Calculated properties

According to r2SCAN meta-GGA, Zr3Cu in Pm-3m (-1% uniaxial strain along [111]) has a D(E) averaged from about 0.2 eV below to about 0.2 eV above EF of 1.216 states/eV per atom, a Fermi-surface average of vF of 2.826 10⁵ m/s, an elastic strain energy of 0.395 meV/atom and a stress along the uniaxial loading direction (positive for tension) of -0.657 GPa.
According to DFT (PBE), TaTiCo6 in P-6m2 has a D(E) averaged from about 0.2 eV below to about 0.2 eV above EF of 1.048 states/eV per atom.
According to DFT-LDA, CoFe2 in Fmmm (+1.5% equibiaxial strain in (010), other strain components zero) has a D(E) averaged from about 0.2 eV below to about 0.2 eV above EF of 0.635 states/eV per atom, a Fermi-surface average of vF of 4.142 10⁵ m/s, a spin polarization near the Fermi level of -46.55 % and a largest local spin magnetic moment μ_spin of 2.589 Bohr magnetons.
At the r2SCAN meta-GGA level, Se2SnTeZn2 in I4/mmm shows a D(E) averaged from about 0.2 eV below to about 0.2 eV above EF of 0.223 states/eV per atom.